DFT results

| Compound | System | Theory | Remark | Result |
|---|---|---|---|---|
| STHs (O-O peroxide defect, q = +2) in a-Ga-Zn-O (Ga/Zn = 1/1) | on atoms up to a few Å from an O site at the VB top, whose original bonds to Zn measured 1.89, 1.90 and 1.91 Å, Fermi level at the CB bottom, compared with the defect-free film | DFT-r2SCAN | a learned potential made the glass; not checked against measurements, and a related check on crystals missed; one site in one model; the holes would rather be in the valence band | energy required to form the defect in charge state +2 4.28 eV |
| NH2NH/Ir(111) adsorption system | - | RPBE//rev-vdW-DF2 | the same calculation in rev-vdW-DF2 missed its lab check | E_f (vs. NH3(g), H2(g)) 1.41 eV |
| adsorbed SiH3SiHSiH3 on silicon-terminated MoSi2(10-11) (hexagonal polymorph) | - | optB88-vdW//rev-vdW-DF2 | the same calculation in rev-vdW-DF2 missed its lab check; some starts fell apart, so it may be short-lived | E_f (vs. SiH4(g), H2(g)) -1.00 eV |
| CH2CH2OH adsorbed on Co(0001) | - | optB88-vdW//rev-vdW-DF2 | the same calculation in rev-vdW-DF2 missed its lab check | formation energy referenced to gas-phase CH4, H2O and H2 1.68 eV |
| Ru(tmm)(CO)2 adsorbed on Ru(10-15) | tmm: trimethylenemethane | r²SCAN+rVV10//rev-vdW-DF2 | the same calculation in rev-vdW-DF2 missed its lab check | formation energy ΔE_f with respect to solid ruthenium and gaseous CH4, H2O and H2 4.31 eV |
| Mo(CH3NCH2)/Mo(110) adsorption system | - | r²SCAN+rVV10//rev-vdW-DF2 | the same calculation in rev-vdW-DF2 missed its lab check | formation energy ΔE_f with respect to solid molybdenum and gaseous CH4, NH3 and H2 1.94 eV |
| hydrogen interstitial near the heterointerface of an amorphous HfO2 film on amorphous In3GaZn2O8 | depth 2.9 Å in a-HfO2 from interface 2, 1 O bonds at charge +1, 2 Hf + 1 Zn bonds at charge -1, Fermi level at the a-In3GaZn2O8 valence-band maximum, referenced to H2 molecules | DFT-HSE06 | one site in one model; its depth differs with its charge; not checked against measurements | formation energy of the -1 charge state 4.16 eV |
| oxygen interstitial near the heterointerface of an amorphous HfO2 film on amorphous InGaZn4O7 | depth 1.2 Å in a-HfO2 from interface 1, 2 O bonds at charge +2, 2 Hf + 1 Zn bonds at charge -2, Fermi level at the a-InGaZn4O7 valence-band maximum, referenced to O2 molecules | DFT-r2SCAN | one site in one model; not checked against measurements | formation energy of the +1 charge state 0.64 eV |
| Co(cyclo[C(CHCH3)CHCHCHCH]) adsorbed on Si-terminated CoSi2(111) | - | r²SCAN+rVV10//rev-vdW-DF2 | the same calculation in rev-vdW-DF2 missed its lab check | formation energy E_f with respect to solid cobalt and gaseous CH4 and H2 6.31 eV |
| Hf(N(CH3)2)Cp adsorbed on Hf/N-terminated HfN(100) | - | RPBE//rev-vdW-DF2 | the same calculation in rev-vdW-DF2 missed its lab check; the program warned about an electronic state | formation energy ΔE_f with respect to solid hafnium and gaseous CH4, NH3 and H2 7.36 eV |
| Si4O5N2/Si(001) interface with a nearby oxygen vacancy | 2.7 Å from interface 2 on the amorphous Si4O5N2 side, bonded to 2 Si atoms, E_F at the valence-band top of Si, relative to molecular O2 | DFT-HSE06 | one site in one model; not checked against measurements | formation energy of the +1 charge state 6.47 eV; formation energy of the 0 charge state 5.87 eV |
| O_i defect in amorphous In-Zn oxide, cation ratio In:Zn = 1:2 | at a site where it rests at charge 0 as a peroxide ion, with O bonded to In at 2.23 Å, In at 2.32 Å, and O bonded to In at 2.19 Å, In at 2.29 Å, In at 2.41 Å, Fermi level at the conduction band minimum, against ½O2 | HISS | a learned potential made the glass; not checked against measurements, and a related check on crystals missed; a single hole may be bound too weakly; one site in one model | energy required to form the defect in charge state -1 0.00 eV |